Simulation summary

1. InLuSe₂ (space group R3m, rhombohedral): DFT (r2SCAN) calculated band gap Eg 0.75 eV
2. zirconium trisulfide (ZrS₃) (space group P2₁/m, monoclinic), -2.4% (001) biaxial strain: r²SCAN+D3(BJ) calculated band gap Eg 1.08 eV; vs expt.: unstrained ZrS3 (ZrSe3 type, P21/m): optical gap = 2.08 eV (single crystal, indirect exciton gap, E perpendicular to b, optical absorption)
3. L12 tantalum trialuminide: GW (G₀W₀@PBEsol) calculated band gap Eg 0.00 eV; vs expt.: TaAl3 (I4/mmm): band gap = 0 eV (metallic, no gap)
4. PtSiZr (space group Pnma, orthorhombic): HSE03 calculated band gap Eg 0.00 eV
5. C₃Ca₂ (space group C2/m, monoclinic): DFT-PBEsol calculated band gap Eg 1.01 eV
6. Au₂CdSSe₂SiTe (space group Cm, monoclinic): DFT (r2SCAN) calculated band gap Eg 0.53 eV
7. palladium diphosphide (PdP₂) (space group C2/c, monoclinic): GW (G₀W₀@r²SCAN) calculated band gap Eg 0.63 eV; vs expt.: band gap = 0.65 eV
8. LaO₉Sr₃Y₃ (space group R3, rhombohedral): HISS+SOC calculated band gap Eg 5.79 eV